DFT results

* ordered PtSi0.5Sn0.5 (No. 43): HSE06 computed E_g 0.0 eV
* Ti2N2Te (No. 164): RPA@r²SCAN formation energy from the elements -1.1 eV per atom
* Cs3In3P2 (No. 166): SevenNet-0 (machine-learned potential) (remark: doubtful: it relaxed to a cell whose proportions differ from the given one's by over 8%) formation energy from the elements -0.2 eV per atom
* Ag2HgSnS2Te2 (No. 39): r2SCAN V/N 29 Å^3/atom
* Au6In5 (No. 12): MACE-MPA-0 (machine-learned potential) formation energy from the elements -0.2 eV per atom
* Pt4NiHg (No. 123): LDA formation energy from the elements 0.0 eV per atom
* Hf5Pt4Au (No. 123): PET-OMat-S (machine-learned potential) incompressibility 171 GPa
* ordered Mg0.5Zn0.5Pt3 (No. 225): HISS computed E_g 0.0 eV
* CaFe2Si2 (No. 139), -3% uniaxial deformation along [001]: r2SCAN magnetic moment per atom 0.8 μ_B/atom
* Mg2Ni2Si3 (No. 12): SCAN (remark: doubtful: it includes the strain energy of another functional's geometry) formation energy from the elements -0.4 eV per atom
* V2NiRu7Si6 (Fmm2), -0.75% biaxial strain in the (001) plane: PBEsol V/N 12 Å^3/atom
* Ag6Cu (No. 12): PET-MAD-S 1.6 (machine-learned potential) G_H 29.93 GPa, polycrystalline Young's modulus (Hill) 80.93 GPa, Hill-averaged Poisson ratio 0.352, v_L (polycrystal) 3.596 km/s, transverse elastic wave velocity in the polycrystal 1.718 km/s, Debye temperature from elastic constants 225.3 K